Calculated properties

| crystal | space group | case | functional | Drude plasma energy ħω_p [eV] |
|---|---|---|---|---|
| Sn2In8O15 | #15 | wavelength: 633, thickness: 10 | r2SCAN, from the optical spectrum | 3.20 |
| Ti3AlN2 MAX phase | - | - | r2SCAN, from the optical spectrum | 2.72 |
| NpMn2 | Fd-3m | - | r2SCAN, from the optical spectrum | 2.87 |
| CaLi3Si8 | #164 | - | r2SCAN, from the optical spectrum | 3.74 |
| zeta-dimanganese nitride | - | - | r2SCAN, from the optical spectrum | 1.64 |
| Sn3Sr7O2 | #65 | - | r2SCAN, from the optical spectrum | 1.53 |
| AlLa2I3 | #187 | - | r2SCAN, from the optical spectrum | 1.28 |
| SnAuPtMg2Sb | #160 | - | r2SCAN+rVV10, from the optical spectrum | 6.19 |
| RbB4N4 | #187 | - | r2SCAN+rVV10, from the optical spectrum | 2.60 |
| Ti2O2N | #12 | wavelength: 555, thickness: 200 | PBEsol, from the optical spectrum | 3.44 |
| B2 HgLi | - | - | r2SCAN+rVV10, from the optical spectrum | 8.53 |
| TbNdCa3Te3Se2 | #160 | wavelength: 633, thickness: 10 | r2SCAN, from the optical spectrum | 2.55 |
| BaSc4O6 | Cmcm | - | r2SCAN, from the optical spectrum | 2.71 |
| Cu2SCl | #31 | - | r2SCAN, from the optical spectrum | 2.66 |
| TaTiSr2O6 | #225 | - | r2SCAN, from the optical spectrum | 3.54 |
| PtTe5 | #164 | - | r2SCAN+rVV10, from the optical spectrum | 2.25 |
| ScTiN2 | P4/nmm | - | r2SCAN+rVV10, from the optical spectrum | 4.49 |
| V2Ba2O5 | #123 | - | r2SCAN, from the optical spectrum | 2.61 |
| pyrite-type gold diantimonide | - | wavelength: 633, thickness: 10 | r2SCAN, from the optical spectrum | 4.87 |
| PtV3N | #221 | - | r2SCAN, from the optical spectrum | 2.32 |
| Nd2SrB15H2 | #139 | - | r2SCAN, from the optical spectrum | 3.78 |
| Zr7Al2MgN11 | #8 | wavelength: 555, thickness: 200 | r2SCAN, from the optical spectrum | 2.90 |
| Sc4Ca6Li2O11 | #160 | wavelength: 555, thickness: 200 | r2SCAN, from the optical spectrum | 1.93 |
| LiSrO | P4/nmm | - | r2SCAN, from the optical spectrum | 2.94 |
| Sc6SeS4 | #12 | - | r2SCAN, from the optical spectrum | 2.43 |
| Al5SiAs4 | #82 | - | r2SCAN, from the optical spectrum | 2.72 |
| TiAl3 | I4/mmm | - | r2SCAN, from the optical spectrum | 3.34 |
| SnCuNiMg2Sb | #160 | - | r2SCAN+rVV10, from the optical spectrum | 6.14 |
| ordered ZnGa0.5Al1.5 | #194 | - | r2SCAN, from the optical spectrum | 8.54 |
| InHgO2 | #166 | - | r2SCAN, from the optical spectrum | 2.86 |
| CdPtNiMgCa8 | #44 | wavelength: 633, thickness: 10 | r2SCAN, from the optical spectrum | 2.27 |
| Ir2Zr2Ca13 | #139 | wavelength: 633, thickness: 10 | r2SCAN, from the optical spectrum | 1.81 |